Calculated properties

BaCu<sub>3</sub>Ru<sub>4</sub>O<sub>12</sub> (space group Im-3) / GGA-PBE / crystal density 7.150 g/cm3 / average nearest-neighbor distance 2.000 angstrom / unit-cell edge length a 7.544 angstrom / mean distance d<sub>avg</sub> of the 12 nearest atoms from the Ba site 2.730 angstrom
ordered Sc<sub>0.5</sub>In<sub>0.5</sub>N (space group R-3m), +2.4% equibiaxial strain in (0001) / GW (G₀W₀@PBE) / calculated lowest direct bandgap 2.827 eV